scandium osmium telluride (Sc₆OsTe₂) (space group P6̄2m)
functional: r2SCAN+rVV10
E_f: -0.79 eV/atom

hafnium telluride (HfTe₅) (space group P2₁/m)
functional: HSE06 with spin-orbit coupling
bandgap calculated using HSE06 with SOC: 0.00 eV
topologically nontrivial band gap calculated with HSE06: 0.00 eV

lutetium chromium thorium oxide (Lu₂CrTh₃O₁₂) (space group P4̄2m)
functional: r2SCAN meta-GGA
ρ: 8.67 g/cm^3
energy relative to competing phases: 10 meV atom⁻¹
E_coh per atom: 7.13 eV/atom

zinc beryllium telluride (ZnBe₃Te₄) (space group P4̄3m)
functional: r2SCAN meta-GGA
B_0: 57 GPa

NiSn(BO3)2 (space group R-3), temperature: 300
functional: Boltzmann equation in r2SCAN+U
remark: without scattering by spins
orientation-averaged phonon thermal conductivity at T = 300 K from r²SCAN+U Boltzmann transport calculations: 17.05 W/(m·K)
lattice thermal conductivity κ_l along the lowest-conductivity direction, calculated with r²SCAN+U at 300 K: 14.6 W/(m·K)
ratio of κ_ph along the most conductive direction to that along the least conductive (300 K, Boltzmann equation, r²SCAN+U): 1.25

dysprosium bismuth oxide (Dy₃BiO₃) (space group P1̄)
functional: HSE06 hybrid DFT
remark: 4f levels left out
calculated E_g^dir: 0.56 eV

GaRbCs₂OS₂ (space group P2₁/c)
functional: r2SCAN meta-GGA
calculated E_g^dir: 3.17 eV

Cr2Mn3As3 (space group I4/mmm), double counting: fixed, bands: r2scan, kelvin: 600
functional: r2SCAN+DMFT at 600 K with a fixed double counting, paramagnetic, with an assumed rate for phonons
electrical resistivity at 600 K from dynamical mean-field theory: 236 uOhm cm
paramagnetic DMFT Seebeck coefficient at 600 K: -11 μV/K